First-principles data

With DFT (r2SCAN), we obtain for NbMo₃ (space group No. 123) a resistivity times mean free path, ρλ (mean over directions) of 7.781 10⁻¹⁶ Ω m², a resistivity times mean free path, ρλ (in the basal plane) of 7.749 10⁻¹⁶ Ω m², a resistivity times mean free path, ρλ (along c) of 7.846 10⁻¹⁶ Ω m², a Poisson's ratio (Hill average) of 0.310, a longitudinal speed of sound in a polycrystal of 6.330 km/s and a transverse speed of sound in a polycrystal of 3.324 km/s.

Calculations on TaNbC (space group P3m1) with DFT (r2SCAN) yield a resistivity times mean free path, ρλ (mean over directions) of 24.03 10⁻¹⁶ Ω m², a resistivity times mean free path, ρλ (in the basal plane) of 25.78 10⁻¹⁶ Ω m², a resistivity times mean free path, ρλ (along c) of 21.17 10⁻¹⁶ Ω m², a Poisson's ratio (Hill average) of 0.278, a longitudinal speed of sound in a polycrystal of 6.145 km/s and a transverse speed of sound in a polycrystal of 3.406 km/s.

Calculations on ZrVSi₂ (space group No. 123) with DFT (PBEsol) yield a resistivity times mean free path, ρλ (mean over directions) of 13.39 10⁻¹⁶ Ω m², a resistivity times mean free path, ρλ (in the basal plane) of 13.93 10⁻¹⁶ Ω m², a resistivity times mean free path, ρλ (along c) of 12.41 10⁻¹⁶ Ω m² and a Poisson's ratio (Hill average) of 0.369.

Calculations on HfTiB₂ (space group No. 123) with DFT (r2SCAN) yield a resistivity times mean free path, ρλ (mean over directions) of 6.645 10⁻¹⁶ Ω m², a resistivity times mean free path, ρλ (in the basal plane) of 6.692 10⁻¹⁶ Ω m², a resistivity times mean free path, ρλ (along c) of 6.552 10⁻¹⁶ Ω m², a Poisson's ratio (Hill average) of 0.281, a longitudinal speed of sound in a polycrystal of 6.038 km/s and a transverse speed of sound in a polycrystal of 3.333 km/s.